First-principles data

With GGA-PBE, we obtain for rhombohedral Fe2Co4InPb [No. 166] a formation energy of 0.19 eV per atom.

With PET-MAD-S 1.6 (machine-learned potential), we obtain for monoclinic ordered Cd0.75Zn0.25Se [No. 8] a formation energy of -0.78 eV per atom.

Calculations on MgVAsO6 [Cm] with vdW-DF yield a formation energy of -2.04 eV per atom.

With MACE-MPA-0 (machine-learned potential), we obtain for Be3HgO4 [I-42m] a formation energy of -1.99 eV per atom.

With GGA-PBE, we obtain for trigonal ordered In0.25Ga0.75Se0.75S0.25 [No. 156] (remark: doubtful: it includes the strain energy of another functional's geometry) a formation energy of -0.55 eV per atom.

Calculations on a sheet of CuC2N2Te2 with AM05 yield a formation energy of 0.58 eV per atom.

Calculations on YScAl2O6 [P-3m1] with GGA-PBE yield a formation energy of -3.22 eV per atom.

In experiments on Ni3Sb (δ, Pmmn), the formation enthalpy is -75.3 kJ/mol. Calculations on hexagonal Ni3Sb [No. 194] with AM05 (remark: doubtful: it includes the strain energy of another functional's geometry) yield a formation energy of -0.13 eV per atom.

Experiment gives SnO2 (rutile, P42/mnm) a formation enthalpy of -138.8 kcal/mol. Calculations on orthorhombic tin(IV) oxide (SnO2) [No. 70] with TPSS (remark: doubtful: it includes the strain energy of another functional's geometry) yield a formation energy of -1.26 eV per atom.

Calculations on monoclinic CoNi [No. 10] with r²SCAN (remark: doubtful: it includes the strain energy of another functional's geometry) yield a formation energy of 0.00 eV per atom.

Calculations on BiSbS4 [P-6m2] with r²SCAN (remark: doubtful: it includes the strain energy of another functional's geometry) yield a formation energy of 0.10 eV per atom.

Calculations on Zr3HfO8 [I-42m] with TPSS (remark: doubtful: it includes the strain energy of another functional's geometry) yield a formation energy of -3.51 eV per atom.

Calculations on tetragonal ordered Zn0.5Hg0.5Se [No. 115] with DFT-LDA yield a formation energy of -0.41 eV per atom.

With MACE-MPA-0 (machine-learned potential), we obtain for rhombohedral Y2CO [No. 166] a formation energy of -1.82 eV per atom.

With r²SCAN, we obtain for monoclinic W3TaS2Se6 [No. 6] (remark: doubtful: it includes the strain energy of another functional's geometry) a formation energy of -0.73 eV per atom.

With GGA-PBEsol, we obtain for ScBa2BiO6 [P4/mmm] (P4/mmm order with 67% unlike pairs) a formation energy of -2.45 eV per atom.

With LAK, we obtain for cubic perovskite lead metastannate (remark: doubtful: it includes the strain energy of another functional's geometry) a formation energy of -1.73 eV per atom.

With GGA-PBEsol, we obtain for tetragonal Sc3Y2N5 [No. 139] a formation energy of -1.93 eV per atom.

Calculations on Zr2CSn MAX phase [No. 194] with GGA-PBE yield a formation energy of -0.84 eV per atom.

With GGA-PBE, we obtain for Al3CoN [R3m] a formation energy of -0.11 eV per atom.

With r²SCAN, we obtain for tetragonal TiSi3O8 [No. 122] (I212121 order) a formation energy of -3.05 eV per atom.

With GGA-PBE, we obtain for trigonal RuCoNiSi6 [No. 156] (remark: doubtful: it includes the strain energy of another functional's geometry) a formation energy of -0.36 eV per atom.

Calculations on HfNbPtSe6 [P3m1] with PBE+D3(BJ) yield a formation energy of -0.81 eV per atom.

With DFT-LDA, we obtain for monoclinic Hf5C5O2 [No. 12] (remark: doubtful: it includes the strain energy of another functional's geometry) a formation energy of -1.40 eV per atom.

In the lab, CrN (Fm-3m) shows a formation enthalpy of -28.2 kcal/mol (rock salt (B1), 298 K). Calculations on rock-salt CrN [Fm-3m] with MACE-MPA-0 (machine-learned potential) (remark: not the ground state) yield a formation energy of -0.39 eV per atom.

Calculations on monoclinic ordered W0.25Mo0.75Se0.5Te1.5 [No. 6] with rev-vdW-DF2 yield a formation energy of -0.30 eV per atom.

With WC, we obtain for tetragonal MgLa2O4 [No. 139] (remark: doubtful: it includes the strain energy of another functional's geometry) a formation energy of -3.22 eV per atom.

Calculations on Ba2LaRuO6 [R-3] with RPBE (remark: not the ground state) yield a formation energy of -2.42 eV per atom.

Calculations on NbW2TaSe8 [P3m1] with PBE+D3(BJ) yield a formation energy of -0.68 eV per atom.

Calculations on rhombohedral ordered Ge0.125Si0.875 [No. 160] with r²SCAN yield a formation energy of 0.00 eV per atom.

Calculations on rhombohedral IrAg [No. 166] with GGA-PBEsol yield a formation energy of 0.36 eV per atom.

Calculations on rhombohedral ordered Al0.5In0.5GaO3 [No. 146] with GGA-PBEsol yield a formation energy of -2.15 eV per atom.